Calculated properties

ScGa3Al2N6 in P-4m2, neutral gallium-on-aluminum antisite, 48-atom supercell
functional: DFT-LDA
calculated widest DOS gap near the Fermi level EF: 2.318 eV
calculated HOMO-LUMO energy gap ΔEHL: 2.318 eV

NbMo2Se4Te2, chromium substitutional on molybdenum (next to 6 Se) in a sheet, substitution level 1/6
functional: AM05
remark: doubtful: it includes the strain energy of another functional's geometry
substitution energy: 0.7 eV

CaHgO2 in C2/m
functional: DFT (PBEsol)
density ρ: 6.662 g/cm^3
average nearest-neighbor distance: 2.057 Å
mean nearest-neighbour (NN) distance of calcium for a coordination number of 6: 2.348 Å

RbK2NbO4 in I-42m
functional: HSE06 hybrid DFT
calculated min. direct gap: 5.163 eV

ScPdAuAg in I-4m2
functional: r2SCAN meta-GGA
E_form: -0.6 eV/atom

CaLa2Pd, (100)-oriented slab, roughly 11 angstroms thick, using the ordered phase's crystallographic axes
functional: HSE12s
remark: doubtful: this k-mesh is coarse for a metal
WF: 2.7 eV

ordered In0.875Ga0.125Te0.375Se0.625 in P3m1, phosphorus substitutional on selenium (site 2 of 5), substitution level 1/15
functional: r²SCAN+D3(BJ)
remark: doubtful: the moment doesn't fit the electron count, so bands are partly filled on this k-mesh
net magnetic moment of the simulation cell (spin only): 0.556 μB
highest spin magnetic moment among all atomic sites: 0.131 μB

LuVNO in P4/mmm
functional: r2SCAN meta-GGA
a-axis length: 3.244 Å
cell parameter along the c axis: 4.461 Å

CaP4 in P21/c, neutral missing phosphorus atom (3-fold site), 30-atom supercell
functional: PBEsol+D3(BJ)
net magnetic moment of the simulation cell (spin only): 0.998 μB
highest spin magnetic moment among all atomic sites: 0.198 μB

V3Ru in Cmcm
functional: r2SCAN meta-GGA
cell volume per atom: 13 Å³/atom

Hf3Cu2Zn3 in P-62m, Fe substituting for Cu, 1 in 6
functional: HSE06 hybrid DFT
remark: doubtful: it includes the strain energy of another functional's geometry
substitution energy: 0.4 eV

LiOsCl6 in C2/m, neutral chlorine-on-lithium antisite, 32-site supercell, all Δμ = 0 relative to the elemental phases
functional: r²SCAN+rVV10
energy of formation: 4.8 eV

NbRu3 in I4/mmm, (100) face, slab thickness = 3.8 Å
functional: optB88-vdW
remark: doubtful: it includes the strain energy of another functional's geometry
surface formation energy: 2.9 J/m²

InGaSSe in C2/m, Ge substituting for Ga, 1 in 6
functional: rVV10
remark: doubtful: the moment doesn't fit the electron count, so bands are partly filled on this k-mesh
net magnetic moment of the simulation cell (spin only): 0.778 μB
highest spin magnetic moment among all atomic sites: 0.129 μB

Nb8Ir in I4/mmm, (110) face, slab thickness = 6.8 Å
functional: r2SCAN meta-GGA
average nearest-neighbor distance: 2.765 Å
film thickness measured between the outermost atomic centers: 4.468 Å
closest atom–atom distance: 2.758 Å

Ti4MoIr3 in I4/mmm
functional: DFT-LDA
remark: doubtful: it includes the strain energy of another functional's geometry
E_form: -0.8 eV/atom